Computed values

We ran DFT (r2SCAN) on O-site N (N_{O}) (3-fold site) in V2O5 (vanadium oxide) (space group No. 12) (1 in 20) and found that its a-axis length is 11.54 Å, its unit-cell edge length b is 3.573 Å, its c-axis lattice parameter is 4.293 Å, its average of the 3 shortest interatomic distances from the doping site is 1.963 Å and its relative change in volume per atom is -0.873 %.
We ran rVV10 on Te2Se (space group P63mc) (remark: doubtful: the gap is so narrow that the bands may be inverted) and found that its CBM effective mass is 0.08 m0.
We ran hybrid DFT (HSE06) on scheelite CaWO4 and found that its calculated band gap is 5.6 eV.
When the (0001) surface of YLuO3 (yttrium lutetium oxide) (space group No. 148) (9.9 Å film) is calculated with DFT (r2SCAN), the surface energy σ is 1.6 J/m².
When the (11-20) surface of LaY4Se5 (lanthanum yttrium selenide) (space group No. 166) (8.1 Å film) is calculated with hybrid DFT (HSE06), the average DOS within approximately ±0.2 eV of the Fermi level is 0.442 states/eV per atom.
We ran DFT (r2SCAN) on La2OS2 (space group No. 72) and found that its a-axis length is 6.511 Å, its unit-cell edge length b is 11.69 Å and its c-axis lattice parameter is 5.937 Å.
When Au substituting for Cd in Cd2HgO3 (space group R-3m) (1 in 8) is calculated with SevenNet-0 (machine-learned potential), the energy of substitution is 2.3 eV.
When Y-site Sc (Sc_{Y}) (site 2 of 2) in Y3GeTe2 (space group No. 12) (1 in 18) is calculated with hybrid DFT (HSE06) (remark: doubtful: it includes the strain energy of another functional's geometry), the energy of substitution is 0.6 eV.
We ran OFR2 on Hf-site Zr (Zr_{Hf}) in Hf-V-Co compound HfVCo4 (space group No. 216) (1 in 4) (remark: doubtful: it includes the strain energy of another functional's geometry) and found that its energy of substitution is 0.2 eV.
When the Ni-Zn compound Ni7Zn3 (space group No. 12) is calculated with DFT-PBEsol, the average DOS within approximately ±0.4 eV of the Fermi level is 1.099 states/eV per atom, the spin polarization ratio near the Fermi energy is -24.17 % and the maximum site-projected spin moment is 0.311 Bohr magnetons.
We ran GAM on the (110) surface of Mg-Hf-Ni compound Mg3HfNi4 (space group No. 123) (4.3 Å film) and found that its average DOS within approximately ±0.2 eV of the Fermi level is 0.658 states/eV per atom.
We ran PET-OMat-S (machine-learned potential) on a neutral As-site vacancy (V_{As}) (site 1 of 5) in B6As5Sb (space group No. 6) (48-atom cell, from the pure elements) and found that its formation energy is 5.6 eV.
We ran DFT (r2SCAN) on Ba3In2O4S2 (space group I4/mmm) and found that its mean atomic volume is 20 Å^3/atom.
We ran DFT-PBEsol on Cs2LiIrBr6 (cesium lithium iridium bromide) (space group No. 164) and found that its mean atomic volume is 31 Å^3/atom.
When a (010) film of TiMo3 (about 9 Å thick ({110} on the underlying cubic axes), with Nb for the outermost Ti) is calculated with hybrid DFT (HSE06), the average DOS within approximately ±0.2 eV of the Fermi level is 0.600 states/eV per atom.
When the (100) surface of CeNiSb2 (cerium nickel antimonide) (space group No. 129) (13.0 Å film) is calculated with hybrid DFT (HSE06), the average DOS within approximately ±0.2 eV of the Fermi level is 0.575 states/eV per atom.
We ran DFT (r2SCAN) on a neutral Pt-site vacancy (V_{Pt}) (next to 4 Mg and 8 Pt) in Mg-Pt-Bi compound MgPt6Bi (space group No. 123) (32-atom cell) and found that its average DOS within approximately ±0.4 eV of the Fermi level is 0.492 states/eV per atom.
We ran DFT-PBEsol on a neutral Ba-site vacancy (V_{Ba}) in BaFeRhP2 (barium iron rhodium phosphide) (space group No. 119) (25-atom cell, from the pure elements) and found that its formation energy is 2.7 eV.
We ran DFT (LDA) on Sr2Ni2SnSi3 (space group Cm) (remark: doubtful: it includes the strain energy of another functional's geometry) and found that its enthalpy of formation is -0.6 eV per atom.
When Al2B4AsP3Sb2 (space group Cm) is calculated with DFT (r2SCAN), the enthalpy of formation is -0.1 eV per atom.
When Sr3Ta4O12 (space group Im-3) is calculated with hybrid DFT (HSE06) (remark: doubtful), the average DOS within approximately ±0.4 eV of the Fermi level is 0.141 states/eV per atom.
When Te-site As (As_{Te}) in Cu2ZnSiSe2Te2 (space group No. 5) (1 in 12) is calculated with DFT (r2SCAN), the energy of substitution is 0.5 eV.
We ran DFT (r2SCAN) on the (11-20) surface of MgTi2C (magnesium titanium carbide) (space group No. 160) (7.7 Å film) and found that its surface energy σ is 2.2 J/m².
We ran rev-vdW-DF2 on Zn-site Al (Al_{Zn}) in V-Ir-Zn compound V2Ir3Zn (space group No. 123) (1 in 4) and found that its average DOS within approximately ±0.4 eV of the Fermi level is 0.845 states/eV per atom.
We ran DFT (r2SCAN) on O-site P (P_{O}) (3-fold site) in M-type LuTaO4 (1 in 16) and found that its net spin magnetic moment per cell is 1 Bohr magnetons and its maximum site-projected spin moment is 0.434 Bohr magnetons.
We ran hybrid DFT (HSE06) on the (11-20) surface of Hf2PbC (hafnium lead carbide) (space group No. 194) (5.0 Å film) and found that its work function φ is 3.5 eV.
When a neutral Hf interstitial in Hf4ZrC5 (space group I4/mmm) (50-atom cell) is calculated with DFT (r2SCAN), the largest host-atom relaxation distance is 0.458 Å.
We ran DFT-PBEsol on Lu2Ge2O7 (space group C2/m) and found that its G_Hill is 51.66 GPa, its E_Hill is 137.7 GPa, its Poisson's ratio (Voigt–Reuss–Hill average) is 0.333, its longitudinal wave velocity of the polycrystalline aggregate is 5.513 km/s and its aggregate shear-wave velocity V_S is 2.761 km/s.
We ran hybrid DFT (HSE06) on Hf-site Ti (Ti_{Hf}) (site 2 of 2) in Hf5NbN6 (hafnium niobium nitride) (space group No. 155) (1 in 20) and found that its average DOS within approximately ±0.4 eV of the Fermi level is 0.234 states/eV per atom.
We ran DFT (r2SCAN) on Mo-site Cd (Cd_{Mo}) in Mg2Mo3O8 (magnesium molybdenum oxide) (space group No. 186) (1 in 6) (remark: doubtful: this method may have relaxed the cell to another structure than the given one) and found that its a-axis length is 5.947 Å, its c-axis lattice parameter is 10.06 Å, its average of the 6 shortest interatomic distances from the doping site is 2.218 Å and its relative change in volume per atom is 2.361 %.
When the Co-Ga-Al compound Co3Ga2Al2 (space group No. 166) is calculated with HISS, the calculated band gap is 0.0 eV.
We ran DFT (LDA) on pyrite-type MgTe2 (110) (12.4 Å film) and found that its ionization potential (IP) is 5.0 eV.